DFT results

formula & space group & system & method & remark & result \\
\hline
InAl₅P₂As₄ & P3m1, #156 & P = 2 GPa & MS1 & - & mh* (harmonic average over directions) 0.294 m_0 \\
C₂H₈IN & C2/m, #12 & - & r2SCAN+D3(BJ) & - & mh* (harmonic average over directions) 1.701 m_0 \\
Ag2Ga2Se3S & Fmm2 & on the lattice of In2Ga2Se3S & r²SCAN & doubtful: the cells may differ in a second way, such as a distortion that only some of them made, so their differences needn't come from the stated change & mh* (harmonic average over directions) 0.970 m_0 \\
SnSi3O8 & Immm & - & LAK & - & mh* (harmonic average over directions) 1.395 m_0 \\
As₂Sb₂Se₃Te₃ & P2/m, #10 & - & HLE16 & - & mh* (harmonic average over directions) 0.279 m_0 \\
aluminum telluride & I4₁md, #109 & - & mBJ+SOC & - & mh* (harmonic average over directions) 0.483 m_0 \\
La2Zr2O7 & Fd-3m & +2% biaxial strain in the (001) plane & SCAN & - & mh* (harmonic average over directions) 0.821 m_0 \\
C₁₄H₁₂N₂Se₄ & P-1, #2 & P = 2 GPa & LDA & - & mh* (harmonic average over directions) 2.354 m_0 \\
delafossite silver indium oxide & - & applied [11-20]–[0001] shear of +1.2% & GGA-PBEsol & doubtful: the gap is so narrow that the bands may be inverted & mh* (harmonic average over directions) 1.109 m_0 \\
magnesium metagermanate & Pbca, #61 & (001) in-plane biaxial strain of -2.25% & r2SCAN+D3(BJ)-ATM & - & mh* (harmonic average over directions) 6.471 m_0; E_strain 8.357 meV per atom; direction-averaged in-plane stress σip (positive for tension) -5.399 GPa \\
HfZr₃O₈ & C2/m, #12 & in the unit cell of HfTi₃O₈ & GGA-PBEsol & doubtful: a control may not isolate what it is meant to, or may not be quite as described & mh* (harmonic average over directions) 1.516 m_0 \\
copper metasilicate & Pmma, #51 & (001) in-plane biaxial strain of -0.8% & rev-vdW-DF2 & not the ground state; doubtful: the gap is so narrow that the bands may be inverted & mh* (harmonic average over directions) 2.276 m_0 \\
SbPbF7 & P-1 & - & rVV10 & doubtful & mh* (harmonic average over directions) 3.265 m_0 \\
NaLaIn2I6 & R3 & - & r2SCAN-L & - & mh* (harmonic average over directions) 1.407 m_0 \\
Zr3TiO8 & I-42m & +1.6% biaxial strain in the (001) plane & GGA-PBEsol & doubtful & mh* (harmonic average over directions) 1.671 m_0 \\
La2OSeF2 & R-3m & at 8 GPa & r²SCAN & - & mh* (harmonic average over directions) 1.242 m_0 \\
Zn₂Cd₂S₂SeTe & Amm2, #38 & - & LDA & - & mh* (harmonic average over directions) 0.219 m_0 \\
O1-nickel dioxide & - & - & r2SCAN+rVV10 & doubtful & mh* (harmonic average over directions) 3.359 m_0 \\
C2H8N4O3 & P21/c & at 0.5 GPa & optB86b-vdW & doubtful & mh* (harmonic average over directions) 3.983 m_0 \\
Sr4AsBr5 & C2/m & - & r²SCAN & - & mh* (harmonic average over directions) 0.840 m_0; Hill-averaged shear modulus GH 10.79 GPa; isotropic Young's modulus in the Voigt–Reuss–Hill (VRH) scheme 26.97 GPa; Poisson's ratio (Voigt–Reuss–Hill average) 0.249; aggregate compressional wave velocity VP 2.940 km s⁻¹ \\
C₁₀H₁₂As₂O₄ & P-1, #2 & - & LDA & doubtful & mh* (harmonic average over directions) 3.655 m_0 \\
magnesium acetylide & P4₂/mnm, #136 & (110) in-plane biaxial strain of +1.5% & mTASK & doubtful & mh* (harmonic average over directions) 1.469 m_0 \\
Sn₃Br₄I₂ & P-3m1, #164 & (0001) in-plane biaxial strain of +2% & r2SCAN+rVV10 & - & mh* (harmonic average over directions) 1.138 m_0; E_strain 2.399 meV per atom; direction-averaged in-plane stress σip (positive for tension) 0.531 GPa \\
CsLi₂I₃ & P-4m2, #115 & - & GGA-PBEsol & doubtful & mh* (harmonic average over directions) 1.302 m_0 \\
C16H4Cl4N4 & P-1 & +1% biaxial strain in the (010) plane, other dimensions held & rVV10 & doubtful & mh* (harmonic average over directions) 1.312 m_0 \\
Ca₃SrTa₂O₉ & P-3m1, #164 & - & TPSS & doubtful & mh* (harmonic average over directions) 1.808 m_0 \\
Li6AsBi & P-6m2 & - & GGA-PBEsol & doubtful: the gap is so narrow that the bands may be inverted & mh* (harmonic average over directions) 0.281 m_0 \\
LaCdPS & R-3m & on the lattice of LaZnPS & GGA-PBEsol & - & mh* (harmonic average over directions) 0.542 m_0; Hill-averaged shear modulus GH 32.87 GPa; isotropic Young's modulus in the Voigt–Reuss–Hill (VRH) scheme 87.86 GPa; c11 137.1 GPa; c12 79.60 GPa \\
GeSi5 & P2/c & - & GFN1-xTB (tight binding) & - & mh* (harmonic average over directions) 0.288 m_0 \\
HfZrSnO6 & I4mm & - & MS-B86bl & - & mh* (harmonic average over directions) 0.882 m_0 \\
Zr2Pt2GaBi & I-42d & -1% biaxial strain in the (110) plane & r2SCAN+D3(BJ)-ATM & - & mh* (harmonic average over directions) 0.479 m_0; E_strain 3.239 meV per atom; direction-averaged in-plane stress σip (positive for tension) -2.497 GPa \\
scandium oxybromide & Pmmn, #59 & - & r2SCAN+rVV10+SOC & doubtful & mh* (harmonic average over directions) 1.608 m_0 \\